Simulation summary

Calculations on the (100) facet of RbGdTe₄ in P4/nbm (10.1-Å-thick slab) with PBEsol+SOC yield an EA of 4.1 eV.
With DFT-PBEsol, we obtain for the (100) facet of Cs₂AgCuBr₆ in I4/mmm (7.4-Å-thick slab) an EA of 5.5 eV.
With HSE12s, we obtain for the (110) facet of calcium hexafluorotitanate (CaTiF₆) in Fm3̄m (11.6-Å-thick slab) an EA of 4.4 eV.
With HISS, we obtain for the (010) facet of InAuAs₂ in C2/m (3.7-Å-thick slab) an EA of 4.2 eV.
With MS1, we obtain for a (001) film of NbGaF₆ (thickness ≈ 13 Å, indices referred to the ordered cell) an EA of 4.4 eV.
With WC, we obtain for the (010) surface of HgZn2SSe2 in Cm (4.0 Å film) an EA of 3.4 eV.
With DFT-HSE06, we obtain for the (110) facet of KAlTi₂O₆ in C2/c (13.5-Å-thick slab) an EA of 1.3 eV.
Calculations on the (100) facet of Sr₄PbS₅ in I4/mmm (4.2-Å-thick slab) with HISS yield an EA of 2.0 eV.
With DFT-HSE06, we obtain for the (11-20) surface of In2GaNSb2 in P3m1 (4.1 Å film) (remark: doubtful: this k-mesh is coarse for a metal) an EA of 3.4 eV.
With EV93, we obtain for a sheet of IrSF in P3m1 (1 layer thick) (remark: doubtful) an EA of 3.3 eV.
With TASK, we obtain for the (110) facet of Ag₂ClBr in I4̄2d (4.2-Å-thick slab) an EA of 2.7 eV.
With DFT-r2SCAN, we obtain for the (100) facet of MgCd₂SSe₂ in Immm (7.8-Å-thick slab) an EA of 4.6 eV.
Calculations on the (11-20) surface of Al2B2P3Sb in R3m (7.3 Å film) with DFT-PBEsol yield an EA of 4.5 eV.
Calculations on the (100) facet of K₃InBr₄ in I4/mmm (6.5-Å-thick slab) with DFT-HSE06 yield an EA of 1.3 eV.
Calculations on the (010) facet of Sc₃NO₃ in P2₁/m (4.7-Å-thick slab) with r2SCAN+D3(BJ)-ATM yield an EA of 2.7 eV.
Calculations on the (101̄0) facet of β-calcium nitride (3.5-Å-thick slab) with DFT-HSE06 yield an EA of 1.6 eV.
With optB88-vdW, we obtain for the (101̄0) facet of K₅LiSb₂ in R3̄m (5.1-Å-thick slab) an EA of 1.0 eV.
With DFT-r2SCAN, we obtain for the (112̄0) facet of CaZrNi₂Sb₂ in R3m (4.3-Å-thick slab) an EA of 3.0 eV.
With DFT-PBEsol, we obtain for the (112̄0) facet of CaLa₂ZrO₆ in R3̄ (8.9-Å-thick slab) an EA of 1.9 eV.
With DFT-HSE06, we obtain for the (100) surface of Zn5SSe2Te2 in I-4m2 (6.1 Å film) an EA of 3.3 eV.
With DFT-r2SCAN, we obtain for the (112̄0) facet of Zn₅SSe₃Te in R3m (6.0-Å-thick slab) an EA of 3.5 eV.
Calculations on the (101̄0) facet of BaMnP₂Se₈ in P3̄ (10.5-Å-thick slab) with r2SCAN+rVV10 yield an EA of 5.6 eV.
With MS0, we obtain for the (010) facet of Cs₂TlSb in P2₁/m (7.1-Å-thick slab) an EA of 1.8 eV.
Calculations on the (100) surface of Pb2OF2 in P42/nmc (8.2 Å film) with DFT (LDA) yield an EA of 3.3 eV.